Computed values

compound  space group  case  functional  remark  result
hydroxyl-covered monoclinic HfO<sub>2</sub>(-111) with OH densities of 2.3 nm⁻² (terminal) and 2.3 nm⁻² (bridging)  -  C atom (in C4H13N2OZr; bonded to 3 H and N; one of 4 alike) of the adsorbed product of the step O-Zr(NMe2)3* + H2O → O-Zr(NMe2)2(OH)* + HNMe2 (earlier: Zr(NMe2)4 binds at O-H and loses NMe2 as HNMe2), θ = 0.76 nm⁻²  r2SCAN+rVV10  the product may have lower forms  shortest C-H bond distance 1.09 Å; longest C-H bond distance 1.10 Å; r(C-N) 1.48 Å; height relative to the topmost heavy atom of the surface before adsorption 1.1 Å
amorphous ternary oxide containing gallium and zinc in a mole ratio of 1 to 2  -  Zn atom (bonded to 4 O at 1.94 to 2.12 Å), non-defective cell, melt-quench realization 3  r2SCAN with semicore states  such values missed their lab check; a learned potential made the glass  nuclear quadrupole coupling constant C_Q of ⁶⁷Zn 13.7 MHz
N1 Ta1  P-62m  Ru<sub>i</sub> diffusion  optB86b-vdW on r2SCAN geometries  not checked against measurements; may not be converged with the cell's size  highest saddle-point energy along the Ru diffusion path relative to bulk Ru 9.85 eV
As1 Ga1  -  Co<sub>i</sub>, charge +1, spin 1, about Td symmetry, nucleus: Ga with 4 As at 2.45 to 2.46 Å, 8.39 Å from the atom with the most spin, mean of 24 alike  hybrid DFT (HSE06)  the isotropic part lacks core polarization  smallest-magnitude principal value of the ⁶⁹Ga hyperfine tensor 0.96 MHz; ⁶⁹Ga A-tensor eigenvalue of intermediate magnitude 1.01 MHz; principal value of A(⁶⁹Ga) with the greatest magnitude 1.18 MHz
hydroxylated α-Al2O3(0001), with 15.3 bridging OH per nm²  -  band of the bend of CH bonded to two C and Hf (mixed with the C-C stretch of CH bonded to two C; C-C stretch of CH3 bonded to C; the 3rd highest in wavenumber of 8 such; one mode per cell) at the reacting site after the step O-H* + Hf(MeCp)2Me(OMe) → O-Hf(MeCp)2(OMe)* + CH4, 1.4 nm² cell  rev-vdW-DF2  such values missed their lab check in r2SCAN+rVV10; the product may have lower forms  ω<sub>harm</sub> 1192 1/cm
beta-Ga2O3  C2/m  Si on Ga's site next to Zn on Ga's site, charge 0, on the Ga site with 4 O at 1.84 to 1.87 Å, atom: O with 1 Si at 1.62 Å, 1 Ga at 1.97 Å and 1 Zn at 1.99 Å, 1.6 Å from the defect  DFT (r2SCAN)  -  net Bader charge on O in the ground state -1.49 e; Bader charge difference Δq of O (defective minus pristine crystal) -0.19 e
wurtzite Al0.75Sc0.25N with Hf on 4.17% of the cation sites and C on 4.17% of the anion sites  -  stress-free, one quasi-random Al34Sc12Hf2C2N46 cell, uniform polarization reversal through the layered hexagonal structure  DFT (r2SCAN)  not checked against measurements  barrier height for polarization switching 115.1 meV per formula unit; energy of the polarization-reversed state with respect to the starting state, for a fixed dopant arrangement 1.8 meV per formula unit; half of the polarisation reversal 2P_s along the c-axis 110.8 μC cm⁻²
gaseous Sn(dmae)2  -  name: bis(2-dimethylaminoethoxo)tin  r2SCAN-D4//ωB97X-D3(BJ)  not checked against measurements  VIE 6.89 eV; IE_ad 6.65 eV
phosphosilicate glass with one P to eight Si (modelled as Si32P4O74)  -  reaction P=O + HCl → P(Cl)-OH of one molecule with one P=O bond, at one 1.45 Å bond picked as typical, with the attacked P bonded to O at 1.45, O at 1.55, O at 1.55 and O at 1.59 Å, and the double bond's O to 1 P  rev-vdW-DF2 on r2SCAN+rVV10 geometries  the same calculation in r2SCAN+rVV10 missed its lab check on reaction energies; the glass is a bond-switching model  reaction energy ΔE referenced to the isolated molecule and the bare glass, negative if favorable 0.99 eV
NH<sub>2</sub> adsorbed on OH/H<sub>2</sub>O-terminated AlN(0001), 3 OH and 1 H<sub>2</sub>O per 4 top Al atoms  -  non-dissociative adsorption, θ = 1.00 nm⁻²  rev-vdW-DF2//r2SCAN+rVV10  not checked against measurements; the slab has an unscreened polarization field; the surface is metastable, as it has a lower form  E<sub>ads</sub> (negative for stable adsorption) -0.49 eV
amorphous ternary oxide containing indium and gallium in a mole ratio of 1 to 2  -  Ga atom (bonded to 5 O; 3.66 Å from the defect) at interstitial H (charge +1; as a hydroxyl; nearest metals Ga at 2.4 Å, In at 2.6 Å, In at 2.7 Å, In at 3.0 Å and Ga at 3.1 Å)  DFT (r2SCAN)  not checked against measurements; a learned potential made the glass; without the cell's charged background, about 0.2 eV higher per unit of positive charge; with the core hole its sign may differ  ΔE<sub>B</sub>(Ga 1s, initial state) with respect to the pristine-film Ga average 0.30 eV; initial-state Ga 1s core-level binding energy shift relative to the same atom in the defect-free structure 0.04 eV
bare Pt(111)  -  ordered monolayer of C6H6O (R-OH → RO* + ½ H2, R = phenyl), 4.28 molecules per nm², 2 per cell  rev-vdW-DF2  this kind of calculation missed its lab check  adlayer thickness from the outermost atom of the uncoated surface to that of the adsorbates, disregarding hydrogen 4.9 Å
association complex formed by InHCl<sub>2</sub> and AlH<sub>3</sub> in the gas phase before they exchange ligands to yield InH<sub>2</sub>Cl and AlH<sub>2</sub>Cl  -  in the singlet electronic state  PW6B95-D3(BJ)//ωB97X-D3(BJ)  not checked against measurements  ΔH(298 K) relative to separated reactants -80.5 kJ mol⁻¹
gaseous HfF2(NH3)  -  name: amminedifluorohafnium  binary-encounter-Bethe (BEB) theory on G0W0 levels//ωB97X-D3(BJ)  not checked against measurements; the spin-orbit correction may lower a closed shell slightly too much  total ionization cross section at an incident electron energy of 8 eV 1.05 Å²; total ionization cross section at an incident electron energy of 10 eV 2.05 Å²; total ionization cross section at an incident electron energy of 12 eV 2.82 Å²; total ionization cross section at an incident electron energy of 15 eV 3.77 Å²; total ionization cross section at an incident electron energy of 20 eV 5.70 Å²; total ionization cross section at an incident electron energy of 30 eV 8.36 Å²
amorphous In-Ga oxide (In:Ga = 2:1)  -  O atom (bonded to 3 In and 1 Ga at 1.86 to 2.50 Å), defect-free, quenched sample 4  r2SCAN with semicore states  such values missed their lab check; a learned potential made the glass  electric quadrupole coupling constant C_Q of the O-17 nucleus -3.20 MHz
Ir(C2H4)2Cp adsorbed on Ir(211)  -  -  r2SCAN+rVV10//rev-vdW-DF2  the same calculation in rev-vdW-DF2 missed its lab check; an adsorbate's ring lies on the surface, and has nearly left its metal; some starts fell apart, so it may be short-lived  formation energy (against Ir(C2H4)2Cp(g)) -5.62 eV; E<sub>form</sub> (ref. Ir(s), CH<sub>4</sub>(g), H<sub>2</sub>(g)) 6.31 eV
GaN(0001), with three F for every four top Ga atoms, after replacing 3.8 N per nm² by 3 F each  -  removal of one surface atom as GaF3(g), 1.05 nm² cell  RPBE//r2SCAN+rVV10  not checked against measurements; a rebuilt layer, which a real surface needn't reach; an upper bound; the polar slab has an unscreened field  removal energy at the easiest site found, with any ligands taken from the surface 0.82 eV
aqueous conversion of [Cd(C2H3O2)2(H2O)3] (distorted octahedral, singlet, ligand bound by 3 carboxyl O) to [Cd(C2H3O2)2(H2O)4] (octahedral, singlet, ligand bound by 2 carboxyl O)  -  balanced by liquid water; ligand, in any protonation state: acetate  ωB97M-V/SMD//B3LYP-D4 with no outer waters  not checked against measurements  standard Gibbs energy difference (products − reactants) at 25 °C 9.0 kJ mol⁻¹
CH3C(CH2)OH adsorbed on W(110)  -  -  RPBE//rev-vdW-DF2  the same calculation in rev-vdW-DF2 missed its lab check on binding energies  harmonic Gibbs free energy of adsorption at 10 Pa and 200 °C 0.47 eV; harmonic Gibbs free energy of adsorption at 10 Pa and 300 °C 0.76 eV; harmonic Gibbs free energy of adsorption at 10 Pa and 400 °C 1.04 eV
Ti5Si3  P63/mcm  dissolved Ga, rich limits set by the pure elements or spontaneous vacancies, ignoring other compounds  optB86b-vdW on r2SCAN geometries  the same calculation in r2SCAN missed its lab check; this route is in doubt  Ti-rich equilibrium activation enthalpy of diffusion via V_Ti, with its most stable site as the zero of energy 7.84 eV; Si-rich equilibrium activation enthalpy of diffusion via V_Ti, with its most stable site as the zero of energy 3.79 eV
cubic ZnS (F-43m) containing 4.0×10²⁰ cm⁻³ substitutional I on S sites (1.56% site fraction)  -  regularly spaced neutral dopants, constrained to the pristine r2SCAN cell, no SO coupling  TASK on r2SCAN geometries  not checked against measurements  Fermi level position above the CBM (pristine host, same electron density, compensating jellium) 0.641 eV
an O vacancy with added F near the interface of amorphous SiO2 on monolayer MoS2  -  1.8 Å into the amorphous SiO2 from interface 1  TASK  one site in one model; shallow levels aren't counted; includes a wider rearrangement of the stack  most stable charge state for E<sub>F</sub> at the valence band maximum of monolayer MoS<sub>2</sub> 1 e; equilibrium charge state (E<sub>F</sub> at the 1L-MoS<sub>2</sub> CBM) 0.00 e
amorphous phase of In-Ga-Zn-O with 3:1:1 cation stoichiometry  -  Zn atom (neighbours O at 1.90, 1.92 and 2.04 Å; H at 1.76 Å; nearest metal In at 3.03 Å; 1.71 Å from the defect) at an O vacancy holding one H (charge +1; as H on metal; the missing O was bonded to 2 In and 2 Zn; nearest metals Zn at 1.7 Å, Zn at 1.8 Å, In at 2.5 Å, In at 2.7 Å and Zn at 3.6 Å)  HSE06 ΔSCF on r2SCAN geometries  not checked against measurements; a learned potential made the glass; without the cell's charged background, about 0.2 eV higher per unit of positive charge  Zn 2p core-level shift (CLS) from the mean Zn binding energy in the pristine film 0.61 eV
slab model of the orthorhombic Pca21 Hf<sub>0.5</sub>Zr<sub>0.5</sub>O<sub>2</sub> (100) surface (free-standing, 6 cation layers)  -  polar c axis, alternate Hf and Zr layers, 1 × 2 in-plane cell, bare surfaces, 2 Dy-for-Hf substitution and 1 O vacancy per 51 Å² cell, dopants in the next-to-outermost cation plane at the face that had the lower vacuum level before doping  r2SCAN+rVV10  not checked against measurements; the doped film is only metastable  mean bond-vector displacement upon doping in cation plane 1, counted from the undoped film's higher-vacuum-level face 0.01 Å; mean bond-vector displacement upon doping in cation plane 2, counted from the undoped film's higher-vacuum-level face 0.01 Å; mean bond-vector displacement upon doping in cation plane 3, counted from the undoped film's higher-vacuum-level face 0.03 Å; mean bond-vector displacement upon doping in cation plane 4, counted from the undoped film's higher-vacuum-level face 0.12 Å; mean bond-vector displacement upon doping in cation plane 5, counted from the undoped film's higher-vacuum-level face 0.34 Å; mean bond-vector displacement upon doping in cation plane 6, counted from the undoped film's higher-vacuum-level face 0.43 Å